First-principles data

According to MACE-MPA-0 (machine-learned potential), Ba$_{2}$ScBiNb$_{2}$O$_{9}$ (Cmmm, No. 65) has a lowest optical phonon at the zone centre (negative if imaginary) of -153.8 cm⁻¹.